First-principles data

compound & space group & theory & Re(ε) at 633 nm & dielectric loss factor ε″ at 633 nm wavelength \\
\hline
Ca2CuRhN2 & Pmmm, #47 & r2SCAN & 2.9 & 4.3 \\
Rh2GaP & P21/c & r2SCAN & 8.9 & 18 \\
Ca5Ag2Au & I4/mcm, #140 & r2SCAN & -11 & 8.1 \\
BaAu4In4 & P42/nmc & r2SCAN & -9.7 & 19 \\
Co2In2Ga & Immm, #71 & r2SCAN & 3.5 & 19 \\
TlCu2MnS4 & I-42m, #121 & r2SCAN & 5.7 & 4.8 \\
Ti2Ru3Ge & Cmmm, #65 & r2SCAN & 22 & 29 \\
Sr2PdAu3Ge4 & P-4m2, #115 & r2SCAN & -7.9 & 11 \\
TiTaRhAu & P4mm & r2SCAN & 6.1 & 21 \\
Rh2HfGa & Fm-3m, #225 & r2SCAN & 9.4 & 18 \\
AuNb2S6 & C2/m & r²SCAN+rVV10 & 11 & 5.5 \\
NaHg5 & Cmmm, #65 & r2SCAN & -0.53 & 18 \\
MgRh4CuGa2 & P4/mmm, #123 & r2SCAN & -0.54 & 17 \\
YMg3Zn4 & P4/mmm, #123 & r2SCAN & -15 & 23 \\
RhPt6Zn & P4/mmm, #123 & r2SCAN & -20 & 26 \\
YPtSi & Pnma, #62 & r2SCAN & 2.1 & 14 \\
MgZr2S4 & P2/m, #10 & r2SCAN & 3.1 & 0.71 \\
K4Pa3SnO12 & Im-3m, #229 & r2SCAN & 2.9 & 0.44 \\
Sc6Pt5Al & P2/m, #10 & r2SCAN & -4.7 & 9.9 \\
Hf4C2TeSe & P-6m2, #187 & r2SCAN & -0.97 & 14 \\
La5ZnAl4 & P4/mmm & r2SCAN & -2.8 & 22 \\
BaRhZn2 & R-3m & r2SCAN & -6.1 & 14 \\
Mg2Cu3Zn & R-3m & r2SCAN & -17 & 11 \\
PtZn5 & P-62m, #189 & r2SCAN & -8.6 & 12 \\
YPd2Au3 & Imm2 & r2SCAN & -5.7 & 24 \\
Ti3Co2Zn & P4/mmm & r2SCAN & 7.6 & 19 \\
Pd5CdAs & P4/mmm, #123 & r2SCAN & -5.0 & 22 \\
TiNbSnC & P-3m1 & r2SCAN & 1.0 & 14 \\
Zr3Co2CuAl3 & P-62m, #189 & r2SCAN & 4.5 & 31 \\
Mg2NiIn2 & I41/amd & r2SCAN & -12 & 19 \\
fluorite-type AuIn2 & - & r2SCAN & -2.6 & 34 \\
CaTa4Se8 & R-3m, #166 & r2SCAN & -0.15 & 2.3 \\